{"compound": "a-InGaZnO4", "system": "O atom (bonded to 3 In and 1 Zn; 2.70 Å from the defect) at an O vacancy (charge +2; the missing O was bonded to 3 In and 1 Zn; nearest metals In at 2.2 Å, In at 2.4 Å, Zn at 2.5 Å, In at 2.5 Å and Zn at 3.1 Å)", "method": "LAK on r2SCAN geometries", "remark": "such values missed their lab check; a learned potential made the glass", "quadrupole coupling C_Q of ¹⁷O [MHz]": -0.66}